r2SCAN predicts that CuAuZn$_2$ (I4/mmm, no. 139) has a spectral reflectance R(λ) at 450 nm of 58 %, a spectral reflectance R(λ) at 550 nm of 60 %, a spectral reflectance R(λ) at 633 nm of 77 % and a spectral reflectance R(λ) at 650 nm of 82 %. r2SCAN predicts that Ag$_{12}$InAl$_3$ (P4/mmm, no. 123) has an interband ε$_2$ averaged over 800–2500 nm of 15.